Simulation summary

According to GAM, hafnium incorporated on the gold sublattice in beta-Ti3Au (1 in 8) has a density of electronic states g(E) within roughly 0.4 eV on either side of the Fermi level of 1.345 states/eV per atom.
According to GGA-PBEsol, nickel incorporated on the cobalt sublattice in C15 HfCo2 (1 in 16) has a density of electronic states g(E) within roughly 0.4 eV on either side of the Fermi level of 1.265 states/eV per atom, a spin polarisation of the electronic states near the Fermi level of -15.60 %, a total spin magnetic moment of the cell of 4.88 Bohr magnetons and a maximum local spin moment of 0.384 Bohr magnetons.
According to r²SCAN, indium incorporated on the zinc sublattice (next to 3 Hf, 8 Ni and 3 Zn) in HfNi3Zn2 (space group No. 164) (1 in 12) has a density of electronic states g(E) within roughly 0.4 eV on either side of the Fermi level of 0.572 states/eV per atom.
According to GGA-PBEsol, Cr3Ni12Zn (space group No. 123) has a density of electronic states g(E) within roughly 0.4 eV on either side of the Fermi level of 1.194 states/eV per atom, a spin polarisation of the electronic states near the Fermi level of 51.50 %, a G_Hill of 109.9 GPa, an E_VRH of 283.3 GPa, an elastic stiffness constant C11 of 313.8 GPa and an elastic stiffness constant C12 of 179.4 GPa.